{"formula": "HfO2/SiO2 on Si(110)", "case": "O atom (bonded to 3 Hf at 2.02 to 2.28 Å; 5.2 Å from the defect's centre; 3.2 Å into the amorphous HfO2 from the SiO2/HfO2 interface nearest the channel's lower face) at interstitial H (charge +1; 5.2 Å into the amorphous HfO2 from the SiO2/HfO2 interface nearest the channel's lower face) in a stack", "xc": "r2SCAN ΔSCF on HSE06 geometries", "remark": "atoms' shifts narrowly missed their lab check; one small model of the interface; includes a wider rearrangement of the stack; a final state kept from drawing electrons into an empty level; includes this model's interface dipole", "O 1s core-electron binding energy (CEBE) minus its mean inside the amorphous SiO2 on the channel's top face without the defect [eV]": -1.31}
{"formula": "tetragonal SrTiO3", "sg": "I4/mcm", "case": "Mn on Ti's site, charge -1, spin 2, about C1 symmetry, nucleus: O with 1 Mn at 1.92 Å, 1 Ti at 1.96 Å and 4 Sr at 2.70 to 2.79 Å, 1.92 Å from the atom with the most spin", "xc": "r2SCAN on HSE06 geometries", "remark": "some of the distortion may be the host's own", "oxygen-17 quadrupole coupling constant (QCC) [MHz]": -3.25, "Voronoi spin population of the atom [electrons]": 0.023}
{"formula": "amorphous In-Ga-Zn-O (In:Ga:Zn = 1:1:4)", "case": "O atom (bonded to 1 Ga and 3 Zn; 3.70 Å from the defect) at interstitial H (charge -1; as a hydroxyl; nearest metals Zn at 2.5 Å, Zn at 2.7 Å, Zn at 2.8 Å, Zn at 2.8 Å and Ga at 3.0 Å)", "xc": "DFT (r2SCAN)", "remark": "such values missed their lab check; a learned potential made the glass; metals trap two of the electrons, and in HSE06 such forms are almost never as stable as charge +1", "¹⁷O quadrupole coupling constant (C_Q) [MHz]": -2.68, "quadrupolar asymmetry": 0.86}
{"formula": "gaseous AsH(NEt2)2", "case": "name: bis(diethylamino)arsine", "xc": "binary-encounter-Bethe (BEB) theory on Hartree-Fock orbitals with an ωB97M-V threshold", "remark": "this method missed its lab check", "maximum total EI cross section [Å²]": 29.7}
{"formula": "amorphous In-Ga-Zn-O (In:Ga:Zn = 10:1:1)", "case": "In atom (neighbours O at 2.13, 2.15, 2.16 and 2.17 Å; H at 1.86 Å; nearest metal In at 3.30 Å; 1.86 Å from the defect) at an O vacancy holding one H (charge -1; as H on metal; the missing O was bonded to 4 In; nearest metals In at 2.0 Å, In at 2.4 Å, Zn at 2.6 Å, In at 2.8 Å and In at 2.8 Å)", "xc": "DFT (r2SCAN)", "remark": "not checked against measurements; a learned potential made the glass; it may ionize in a larger cell; metals trap two of the electrons, and in HSE06 such forms are almost never as stable as charge +1; includes a lasting rearrangement of the glass; without the cell's charged background, about 0.2 eV higher per unit of positive charge; with the core hole its sign may differ", "initial-state In 1s core-level binding energy shift relative to the In average in the defect-free film [eV]": 0.60, "initial-state chemical shift of the In 1s XPS binding energy from the same atom's defect-free value [eV]": 0.40}
{"formula": "ordered Mg0.125Zn0.875Se", "sg": "#216", "case": "Ga substitutional on Zn (GaZn), ordered alloy, 24g site, 4 Se nearest neighbours at a mean 2.46 Å, elemental reservoirs", "xc": "hybrid DFT (HSE06)", "remark": "not checked against measurements", "defect formation energy E^f for a mid-gap Fermi level [eV]": 0.35, "stable charge state q at midgap E_F [e]": 1, "defect formation energy at the valence band maximum (q = +1) [eV]": -0.90}
{"formula": "AlI2* on Al/Co-terminated CoAl(110) precovered with 6.6 Cl*/nm²", "case": "lateral cell area: 0.91 nm²", "xc": "RPBE//rev-vdW-DF2", "remark": "the same calculation in rev-vdW-DF2 missed its lab check on clean surfaces; an adsorbed state may be short-lived", "formation energy w.r.t. Al(s) + HI(g) + H2(g) [eV]": -2.16}
{"formula": "clean NiSi(010) slab (Miller indices referred to the Pnma cell with b shortest)", "case": "C atom (bonded to 3 H and C; one of 4 alike) of intact adsorbed Zr(NEtMe)4, adsorbed at a surface density of 0.44 × 10¹⁴ per cm²", "xc": "RPBE ΔSCF on r2SCAN+rVV10 geometries", "remark": "not checked against measurements; the thin slab distorts; the surface is metastable, as it has a lower form; partly dissociated, with a bond stretched by over 18%", "core-level C 1s binding-energy shift (relative to C bonded to 3 H and C in gaseous Zr(NEtMe)4, after adding the adsorbate-free surface's work function) [eV]": -0.86}